| Formula | Case | Functional | Remark | Result |
|---|---|---|---|---|
| ZrCp(NMe2)3 adsorbed on Si(100)-(2×1), with one Cl on each dimer atom | undissociated, 0.85 molecules/nm² | r2SCAN+rVV10 | the gap nearly closes, so it's sensitive to the cell and method | min. nonbonded d(H···Cl), H in adsorbate, Cl in surface 2.89 Å; largest Δr(Zr–C) upon adsorption -0.062 Å; largest Δr(Zr–N) upon adsorption 0.018 Å; largest Δr(C–N) upon adsorption -0.014 Å |
| SiMe4 adsorbed on Si0.5Ge0.5(100)-(2×1), with one Cl on each dimer atom | undissociated, 0.82 molecules/nm² | r2SCAN+rVV10 | one random arrangement of the alloy | min. nonbonded d(H···Cl), H in adsorbate, Cl in surface 2.92 Å |